Simulation summary

HfO₂:Ho (Pca2₁, 6.25% cation-site substitution, 1.56% of O sites vacant for charge balance), fully relaxed, one Hf₃₀Ho₂O₆₃ SQS, uniform switching through the tetragonal P4_2/nmc structure by r²SCAN+rVV10 (remark: the tetragonal structure is distorted) → mean anion displacement relative to the cations 0.537 Å, mean effective charge of an anion over its switching displacement -1.95 e
HfO₂:La (Pca2₁, 6.25% cation-site substitution, 1.56% of O sites vacant for charge balance), (111) film, 0% biaxial strain, Hf₃₀La₂O₆₃ SQS cell, homogeneous polarization switching via the tetragonal phase by r²SCAN+rVV10 (remark: the tetragonal structure is distorted) → mean anion displacement relative to the cations 0.527 Å, mean effective charge of an anion over its switching displacement -1.94 e
Ce-substituted Pca2₁ HfO₂, 12.5% of cation sites, (001) film, +2% biaxial strain, Hf₂₈Ce₄O₆₄ SQS cell, homogeneous polarization switching via the tetragonal phase by r²SCAN+rVV10 (remark: the tetragonal structure is distorted) → mean anion displacement relative to the cations 0.500 Å, mean effective charge of an anion over its switching displacement -1.84 e
Al₀.₇₅Sc₀.₂₅N (wurtzite, anion-site occupancy: C 4.17%, O 4.17%), cell relaxed to zero stress, single Al₃₆Sc₁₂C₂N₄₄O₂ SQS, all units switched together via the layered hexagonal phase by r²SCAN+rVV10 → mean anion displacement relative to the cations 1.026 Å, mean effective charge of an anion over its switching displacement -3.00 e
HfO₂, polar orthorhombic Pca21 structure, O sublattice 3.12% vacant with no charge compensation, Hf₃₂O₆₂ supercell of a (111) film at +2% biaxial strain, uniform switching path through the tetragonal structure by r²SCAN+rVV10 (remark: the tetragonal structure is distorted) → mean anion displacement relative to the cations 0.561 Å, mean effective charge of an anion over its switching displacement -1.93 e
polar orthorhombic (Pca21) Hf0.5Zr0.5O2 with Sc on 3.12% of the cation sites and H on 1.56% of the anion sites, stress-free, one quasi-random Zr16Hf15ScO63H cell, uniform polarization reversal through the tetragonal structure by r²SCAN+rVV10 → mean anion displacement relative to the cations 0.569 Å, mean effective charge of an anion over its switching displacement -1.93 e
HfO₂:Sc (Pca2₁, 6.25% cation-site substitution, 1.56% of O sites vacant for charge balance), (111) film, -2% biaxial strain, Hf₃₀Sc₂O₆₃ SQS cell, homogeneous polarization switching via the tetragonal phase by r²SCAN+rVV10 (remark: the tetragonal structure is no minimum here, so the path may pass by others) → mean anion displacement relative to the cations 0.563 Å, mean effective charge of an anion over its switching displacement -1.95 e
wurtzite GaN with Mg on 8.33% of the cation sites and Ti on 8.33% of the cation sites, (0001) film at -2% biaxial strain, one quasi-random Ga40Mg4Ti4N48 cell, uniform polarization reversal through the layered hexagonal structure by r²SCAN+rVV10 → mean anion displacement relative to the cations 1.330 Å, mean effective charge of an anion over its switching displacement -2.93 e
Ti-substituted Pca2₁ ZrO₂, 12.5% of cation sites, biaxially strained (-2%) (111) film, single Zr₂₈Ti₄O₆₄ SQS, coherent polarization reversal by exchange of the polar and nonpolar spacer layers by r²SCAN+rVV10 → mean anion displacement relative to the cations 0.610 Å, mean effective charge of an anion over its switching displacement -1.99 e
Hf₀.₂₅Zr₀.₇₅O₂:Ga (Pca2₁, 12.5% cation-site substitution, 3.12% of O sites vacant for charge balance), zero stress, one Zr₂₁Hf₇Ga₄O₆₂ SQS supercell, coherent switching, oxygen moving across the cation planes, Pbcm pathway by r²SCAN+rVV10 (remark: the polar phase is strongly distorted; includes an atom's hop to another site) → mean anion displacement relative to the cations 0.825 Å, mean effective charge of an anion over its switching displacement -2.01 e
wurtzite AlN co-doped with Ca (8.33% of cation sites) and Sn (8.33% of cation sites), cell relaxed to zero stress, single Al₄₀Ca₄Sn₄N₄₈ SQS, all units switched together via the layered hexagonal phase by r²SCAN+rVV10 → mean anion displacement relative to the cations 1.190 Å, mean effective charge of an anion over its switching displacement -2.99 e
Pca2₁ HfO₂ with Sc on 6.25% and V on 6.25% of the cation sites, zero stress, one Hf₂₈Sc₂V₂O₆₄ SQS supercell, coherent switching, oxygen moving across the cation planes, Pbcm pathway by r²SCAN+rVV10 → mean anion displacement relative to the cations 0.777 Å, mean effective charge of an anion over its switching displacement -2.07 e